{"formula": "C substituting for O near the a-Al2O3/a-InGaZnO4 interface", "case": "a-InGaZnO4 side of interface 1, d = 6.9 Å", "xc": "DFT (r2SCAN)", "remark": "one site in one model; shallow levels aren't counted; includes a wider rearrangement of the stack", "stable charge across the gap of amorphous InGaZnO4 [e]": 6}